DFT results

| crystal | symmetry | theory | K0 [GPa] |
|---|---|---|---|
| Y₄ZnMgO₈ | F4̄3m | HSE06 hybrid DFT | 128 |
| TaBiSr₂O₆ | R3̄ | SevenNet-0 (machine-learned potential) | 128 |
| Ca₂BaNa₃P₂Sb | Amm2 | DFT (PBEsol) | 38 |
| Sn₂GaPtBa | I4mm | DFT (PBEsol) | 70 |
| In₂Ti₃Hf₃ | C222 | PET-OMAD-S (machine-learned potential) | 109 |
| LuMgNO | P4/mmm | PET-OMAD-S (machine-learned potential) | 188 |
| HfZrCN | Pmma | PET-MAD-S 1.6 (machine-learned potential) | 227 |
| Zr2WV3 | R-3m | DFT (PBEsol) | 171 |
| SnSiO₄ | Cmmm | PET-OMAD-S (machine-learned potential) | 238 |
| AgMoFr₂Cl₆ | Fm3̄m | DFT (PBEsol) | 34 |
| Pd₂HfMg | Fm3̄m | PET-OMAD-S (machine-learned potential) | 132 |
| Ga₃In₃S₃Te₂Se | P31m | PBEsol+D3(BJ) | 35 |